First-principles data

[DFT-HSE06] aluminum nitride, Ca dopant on an Al site complexed with a Ga dopant on an Al site, charge +1, spin 1, about C1 symmetry, nucleus: Al with 4 N at 1.85 to 1.90 Å, 1.9 Å from the atom with the most spin (remark: the isotropic part lacks core polarization): isotropic ²⁷Al hyperfine coupling a = -14.2 MHz, axial ²⁷Al hyperfine coupling b (A∥ = a + 2b) = 0.43 MHz
[DD-PBE0 on HSE06 geometries] alpha-aluminum oxide (R-3c), Y dopant on an Al site complexed with a Zn dopant on an Al site, charge +2, spin 3/2, about C1 symmetry, nucleus: Al with 6 O at 1.83 to 2.00 Å, 1.91 Å from the atom with the most spin (remark: the ground state is unsure; the isotropic part lacks core polarization): isotropic ²⁷Al hyperfine coupling a = -8.59 MHz, axial ²⁷Al hyperfine coupling b (A∥ = a + 2b) = 0.41 MHz